Calculated properties

According to DFT (PBEsol), TiAuAl [#187] has an energy of formation of -0.50 eV/atom.
At the MACE-MPA-0 (machine-learned potential) level, SnC5Si2 [#38] shows a lowest optical phonon at the zone centre (negative if imaginary) of 80.29 cm⁻¹.